First-principles data

Formula  Symmetry  System  Functional  Remark  Result
lone aluminum adatom at a B step on Al(111) whose edge has tantalum in every second site  -  -  transition-state theory on RPBE with r²SCAN+rVV10's prefactor  the same calculation in r2SCAN+rVV10 missed its lab check on barriers; the added element's arrangement is assumed; only a scale, as the barrier is under 3 kT  terrace diffusion hop rate per path at 25 °C 1.9e+12 s⁻¹; terrace diffusion hop rate per path at 100 °C 2.1e+12 s⁻¹; terrace diffusion hop rate per path at 250 °C 2.2e+12 s⁻¹; terrace diffusion hop rate per path at 400 °C 2.3e+12 s⁻¹
interstitial H near the interface of h-BN on monolayer WSe2  -  0.5 Å into the monolayer WSe2 from interface 2, bonded to 1 N at charge +1, bonded to 1 B at charge -1  HSE06+D3(BJ)  one site in one model; this method missed its lab check  one third of the trace of the 183W hyperfine tensor A, atom with the most spin, charge state 0 31.7 MHz
vapor-phase conversion of HfCl4 to Hf(CH3C(O)O)Cl3 by protonolysis with CH3C(O)OH (byproduct HCl)  -  -  ωB97M-V//ωB97X-D3(BJ)  this method missed its lab check on transition metals' reaction enthalpies  Δ_rH(298 K) -21.0 kJ mol⁻¹; ΔG_rxn (100 °C, 1 bar) -18.0 kJ mol⁻¹; ΔG_rxn (200 °C, 1 bar) -16.8 kJ mol⁻¹; ΔG_rxn (300 °C, 1 bar) -15.7 kJ mol⁻¹; ΔG_rxn (400 °C, 1 bar) -14.6 kJ mol⁻¹
α-Al2O3  -  Ca(Al)-La(Al) complex, q = -1  r²SCAN  -  net Bader charge of one oxygen atom located 1.4 Å from the centre of the defect -1.52 e; net Bader charge of one oxygen atom located 1.9 Å from the centre of the defect -1.62 e; net Bader charge of one oxygen atom located 2.1 Å from the centre of the defect -1.64 e; net Bader charge of one oxygen atom located 2.5 Å from the centre of the defect -1.67 e; net Bader charge of one aluminum atom located 2.5 Å from the centre of the defect 2.51 e; net Bader charge of one oxygen atom located 2.7 Å from the centre of the defect -1.58 e
AlAs (F-43m) with a substitutional beryllium concentration of 1.4×10²¹ cm⁻³ (6.25% of the aluminum sublattice)  -  neutral dopants arranged periodically, fixed undoped r2SCAN cell, without spin-orbit interaction  r²SCAN  the same calculation in HSE06 missed its lab check  hole Drude effective mass 0.572 mₑ; unscreened plasma energy ħω_p 1.81 eV
α-cristobalite SiO2(101) surface with 4.9 single silanol groups/nm²  -  reaction O-TaCl4* + H2 → O-TaHCl3* + HCl (co-reactant's ligand exchange; following O-H* + TaCl5 → O-TaCl4* + HCl; the grafted Ta is bonded to one O and one OH of the surface), cell area 1.63 nm²  r²SCAN+rVV10  -  E_HOMO − E_vac of the slab after the reaction step with any gaseous product removed -7.64 eV; E_LUMO of the reacted slab vs. vacuum (any gas-phase product removed) -3.89 eV; net change over the step in the simulation cell's out-of-plane dipole (positive outwards, initial surface to final surface, any gas-phase product removed) 0.22 e Å
H interstitial in amorphous In-Ti-O (In:Ti = 5:1)  -  -  HSE06 (relaxed in HSE06)  a learned potential made the glass; not checked against measurements  standard deviation across sites of the minimum activation energy for a single proton jump to another O, in the +1 charge state 0.32 eV
substitutional H at a top-layer Si site of the Si/Ti-terminated Ti5Si3(0001) surface  -  H displaced to one side of the vacant site, energy includes forming the vacancy  rev-vdW-DF2  not fully relaxed; metastable, as the impurity lies lower away from the site  height h of H above the top atoms of the bare surface -0.60 angstrom; shift of H from its lattice site 0.95 angstrom; H–Ti NN distance 1.94 angstrom; AIM atomic charge q_H -0.71 e; maximum host-atom displacement 0.50 angstrom
P21/c Hf0.5Zr0.5O2 co-doped with 3.12% Y on the cation sublattice and 1.56% F on the anion sublattice  -  σ = 0, single SQS configuration, Zr16Hf15YO63F  r²SCAN+rVV10  not checked against measurements  relative energy (polar Pca2_1 phase = 0) -35.6 meV per formula unit
cubic BAs  F-43m  C on As's site next to Si on B's site, charge 0, C3v symmetry, local vibrational mode: the 2nd highest of 9, 2-fold degenerate  HSE06 at r²SCAN's lattice  may lie within the host's longitudinal optical band  ω_harm (64-site cell, 1 k-point) 794 1/cm
amorphous multicomponent oxide with In, Ga and Zn cations in a mole ratio of 2:1:3  -  O atom (bonded to 3 In and 1 Zn; 2.71 Å from the defect) at an O vacancy holding one H (charge -1; as H on metal; the missing O was bonded to 2 In and 2 Zn; nearest metals Zn at 1.5 Å, In at 1.7 Å, Zn at 2.1 Å, In at 2.5 Å and In at 3.5 Å)  HSE06 on r²SCAN geometries  such values missed their lab check; a learned potential made the glass; it may ionize in a larger cell; metals trap two of the electrons, and in HSE06 such forms are almost never as stable as charge +1  ¹⁷O C_Q 0.52 MHz
wurtzite GaN  P63mc  Mn on Ga's site next to interstitial F, charge +1, spin 1, about Cs symmetry, nucleus: Ga with 4 N at 1.93 to 2.02 Å, 3.23 Å from the atom with the most spin  PBEsol on HSE06 geometries  may be spin-contaminated; the isotropic part lacks core polarization  A_iso(⁶⁹Ga) 29.2 MHz; dipolar hyperfine coupling T(⁶⁹Ga) (A∥ = A_iso + 2T) 2.85 MHz
SiOₓ glass (x = 1.5, simulated as Si44O66)  -  one He atom  rev-vdW-DF2 on r²SCAN+rVV10 geometries  not checked against measurements; the glass is a bond-switching model  median percolation barrier for permeation through 5 glass cells, each measured from the free gas 0.21 eV; 5-cell median of the bottleneck energy on the easiest diffusion path through the glass, relative to the most stable site 0.27 eV
amorphous multicomponent oxide with In, Ga and Zn cations in a mole ratio of 4:1:1  -  In atom (bonded to 5 O and 1 H; to 6 O without the defect; 1.89 Å from the defect) at an O vacancy with one H 4.1 Å away (charge -1; as H on metal; the missing O was bonded to 3 In and 1 Ga; the metals nearest to the vacant site are In at 1.6 Å, In at 1.7 Å, In at 2.5 Å, In at 3.3 Å and In at 3.4 Å)  HSE06 on r²SCAN geometries  such values missed their lab check, which had only other elements; a learned potential made the glass; it may ionize in a larger cell; metals trap two of the electrons, and in HSE06 such forms are almost never as stable as charge +1  ¹¹⁵In NMR quadrupolar coupling parameter C_Q 126 MHz
amorphous In-Ga-Zn oxide (In:Ga:Zn = 3:1:1)  -  In atom (bonded to 6 O; 2.32 Å from the defect) at interstitial H (charge +1; as a hydroxyl; nearest metals In at 2.3 Å, In at 2.6 Å, In at 2.7 Å, In at 2.9 Å and In at 3.3 Å)  r²SCAN  not checked against measurements; a learned potential made the glass; includes a lasting rearrangement of the glass; without the cell's charged background, about 0.2 eV higher per unit of positive charge; with the core hole its sign may differ  In 1s XPS binding energy shift (initial-state approximation) referenced to the mean of all In sites in the defect-free film 0.14 eV; In 1s binding energy shift in the initial-state approximation, relative to the same atom without the defect 0.32 eV
amorphous multicomponent oxide with In, Ga and Zn cations in a mole ratio of 1:4:1  -  O atom (bonded to 2 In and 1 Ga; 3.74 Å from the defect) at an O vacancy (charge +2; the missing O was bonded to 1 In and 2 Ga; nearest metals Ga at 2.1 Å, In at 2.1 Å, Ga at 2.6 Å, Ga at 3.0 Å and In at 3.5 Å)  HSE06 on r²SCAN geometries  such values missed their lab check; a learned potential made the glass  ¹⁷O C_Q 3.63 MHz